- thermal ALD of CuAl2 on Al/Cu-terminated θ-CuAl2(101) from Cu(P(CH3)3)Cp, then Al(C2H5)3, doses: 10 Pa for 2 s then 100 Pa for 10 s, with 5 s purges: a mean-field microkinetic model on rev-vdW-DF2 (worse than guessing on published processes) (remark: this model missed its lab check; the precursor already loosens a ligand as it lands; the model has no sink for the precursor's carbon, so any that stays limits growth; saturation is unsure, as dense layers rebuild the surface; self-limited growth, off the film's composition, with solid C favoured; not yet steady) net GPC (Al, 100 °C) 0.00 atoms/nm², net GPC (Cu, 100 °C) 0.19 atoms/nm²